Calculated properties

VPt2Se4Te2 (C2/m) (-0.8% [010] uniaxial strain) was studied in PBE+D3(BJ), where its magnetic moment equals 0.18 μB/atom. Co3Nb4O13 (R3m) was studied in r²SCAN, where its magnetic moment equals 0.45 μB/atom. Mn6InGaN2 (P4/mmm) (-4.5% biaxial strain parallel to (001)) was studied in PBEsol, where its magnetic moment equals 0.74 μB/atom. Within WC, Cr5NiTe6 (P-3m1) is found to have a magnetic moment of 1.47 μB/atom. Sr2MnCoO6 (P4/mmm) was studied in PBEsol, where its magnetic moment equals 0.56 μB/atom. Within PBE, RhCo (R-3m) is found to have a magnetic moment of 1.16 μB/atom. Within PBEsol, Co2Pd (I4/mcm) (lattice parameters set to Co2Cu values) is found to have a magnetic moment of 1.25 μB/atom. Within AM05, Cs2LiFeF6 (P-3m1) is found to have a magnetic moment of 0.50 μB/atom. AuH4CoO4 (P-1) was studied in rVV10, where its magnetic moment equals 0.18 μB/atom. MoCrB4 (P6/mmm) (+2.25% strain along [1-100], no Poisson relaxation) was studied in PBEsol, where its magnetic moment equals 0.00 μB/atom. Within PBEsol, L10 NiFe ([110], [001] shear strain component = +5.4%) is found to have a magnetic moment of 1.57 μB/atom. Experimentally, unstrained Fe0.5Ni0.5 (alloy, Fm-3m) has a saturation moment per atom of 1.56 μB (single crystal, 300 K, disordered, volume magnetization). LiAg2CrO3 (P4_2/mnm) was studied in PBE+U, where its magnetic moment equals 0.00 μB/atom. Within r²SCAN, Na2ScNiF7 (Imma) is found to have a magnetic moment of 0.00 μB/atom. MnFeB8 (P2/m) was studied in PBE, where its magnetic moment equals 0.05 μB/atom. Within PBEsol, Pb2RuNbO6 (P4/mmm) is found to have a magnetic moment of 0.11 μB/atom. AgCrF3 (I4/mcm) (moments aligned ferromagnetically) was studied in PBE+U, where its magnetic moment equals 0.75 μB/atom. Within PBE+U, MgBi2CrO6 (R3) is found to have a magnetic moment of 0.20 μB/atom. FeMg2TaO6 (Fm-3m) was studied in PBEsol, where its magnetic moment equals 0.10 μB/atom. Mn6InO8 (R-3m) was studied in PBE+U, where its magnetic moment equals 1.80 μB/atom. Within r²SCAN, GdRuNiSi2 (I-4m2) (+0.75% [001] uniaxial strain) is found to have a magnetic moment of 1.45 μB/atom. Within PBE, Nb3CrSe6 (P6_322) is found to have a magnetic moment of 0.30 μB/atom. NiPd (R-3m) was studied in PBE (remark: doubtful), where its magnetic moment equals 0.53 μB/atom. LiMn4O8 (R-3m) (+2% [0001] uniaxial strain) was studied in LDA, where its magnetic moment equals 0.85 μB/atom. Pt3Fe (Cmmm) (+4.5% biaxial strain parallel to (001)) was studied in PBEsol, where its magnetic moment equals 1.00 μB/atom. In the lab, unstrained Pt3Fe (disordered, Fm-3m) shows a saturation moment per atom of 1 μB (disordered by plastic deformation, 24.9 at.% Fe). Sn2SbVO6 (Pmm2) was studied in PBEsol, where its magnetic moment equals 0.07 μB/atom. CoNi (P63/mmc) was studied in PBEsol, where its magnetic moment equals 1.15 μB/atom. In the lab, Co0.5Ni0.5 (alloy, Fm-3m) shows a saturation moment per atom of 1.14 μB. Within r²SCAN+rVV10, VNiP2S6 (C2) is found to have a magnetic moment of 0.10 μB/atom. diiron silicide (P6_3/mmc) was studied in revTPSS, where its magnetic moment equals 1.13 μB/atom. Li3Cr2O5 (Cm) was studied in PBE+U, where its magnetic moment equals 0.50 μB/atom. Within PW91, cubic perovskite SrVO3 (-0.5% biaxial strain parallel to (111)) is found to have a magnetic moment of 0.00 μB/atom. Within rev-vdW-DF2, TiReS4 (P-6m2) (under 2 GPa pressure) is found to have a magnetic moment of 0.05 μB/atom. γ-LiV2O5 was studied in r²SCAN, where its magnetic moment equals 0.12 μB/atom.